Computed values

1. CoIrTi6 (I4/mmm): PET-OMat-S (machine-learned potential) min. optical phonon freq. at Γ (imag. as negative) 126.7 cm-1
2. Al3As5B2 (I-4m2), (100)-oriented surface, slab thickness = 3.7 Å: DFT (r2SCAN) specific surface energy 0.63 J/m²
3. Na5BrI4 (I4/mmm), (001) surface, 15.8 Å film: DFT (r2SCAN) IP 6.29 eV
4. Ba4SnP (P4/mmm): DFT (r2SCAN) lattice constant a 5.682 Å, c-axis lattice parameter 8.036 Å, ρ 4.473 g/cm³, average nearest-neighbor distance 3.426 Å, minimum atomic pair distance r_min 3.399 Å
5. In6GaN2As5 (R3m): DFT (r2SCAN) lattice constant a 4.045 Å, c-axis lattice parameter 70.28 Å
6. ordered Hf0.25Ti0.5Zr0.25O2 (I-4): DFT (PBEsol) V/N 10.5 Å³ per atom
7. CGeV2 (R3m), (11-20)-oriented surface, slab thickness = 4.4 Å: DFT (r2SCAN) average nearest-neighbor distance 2.072 Å, z_max − z_min of the slab's atomic positions 3.127 Å, minimum atomic pair distance r_min 1.883 Å
8. Ge4MgPt3Y2 (P-4m2): DFT (r2SCAN) lattice constant a 4.110 Å, c-axis lattice parameter 11.06 Å
9. AlN (Fm-3m): hybrid DFT (HSE06) calculated band gap Eg 6.09 eV; vs measured: AlN (P63mc): band gap 6.02 eV
10. Lu2MnSe4 (I4_1/amd): optPBE-vdW largest atomic spin magnetic moment 4.216 Bohr magnetons
11. Ge2Sn (C2/m): DFT (r2SCAN) V/N 26.7 Å³ per atom
12. ordered K0.5Na0.5NbO3 (Pm), nitrogen replacing oxygen (N_O) (site 1 of 6), 1 of 24 replaced: DFT (r2SCAN) M_tot per cell 1 Bohr magnetons, largest atomic spin magnetic moment 0.664 Bohr magnetons